Computed values

With PET-OMat-S (machine-learned potential), we obtain for Fe2WMoO8 (No. 3) a bulk modulus B of 130 GPa. With PBE, we obtain for half-Heusler TaFeSb a bulk modulus B of 176 GPa. With PBEsol, we obtain for rocksalt lead sulfide a bulk modulus B of 60 GPa. When PbS (Fm-3m) is measured, the bulk modulus is 59.3 GPa (galena). Calculations on SrSi2 (strontium disilicide) (No. 191) with PET-OMAD-S (machine-learned potential) yield a bulk modulus B of 51 GPa. In the lab, SrSi2 (SrSi2 type, P4332) shows a bulk modulus of 50.3 GPa. Calculations on Ba2CdHgTe4 (No. 31) with MACE-MPA-0 (machine-learned potential) yield a bulk modulus B of 23 GPa. With MACE-MPA-0 (machine-learned potential), we obtain for MnNiCo6 (P4/mmm) a bulk modulus B of 165 GPa. With PET-OMAD-S (machine-learned potential), we obtain for CdHg5S3Te3 (No. 156) a bulk modulus B of 46 GPa. Calculations on Hg3S2Te (No. 156) (at the lattice parameters of Cd3S2Te) with PBEsol yield a bulk modulus B of 58 GPa. With SevenNet-0 (machine-learned potential), we obtain for antifluorite Mg2Ge (Fm-3m) a bulk modulus B of 48 GPa. Experimentally, it has a bulk modulus of 54.6 GPa (Voigt average from measured stiffnesses). With PET-OMat-S (machine-learned potential), we obtain for NaBi2 (No. 227) a bulk modulus B of 32 GPa. With SevenNet-0 (machine-learned potential), we obtain for In4Al2AsSb5 (No. 156) a bulk modulus B of 42 GPa. Calculations on GaAs (P63/mmc) with r2SCAN yield a bulk modulus B of 79 GPa. Experiment gives GaAs (zincblende, F-43m) a bulk modulus of 75.5 GPa (300 K).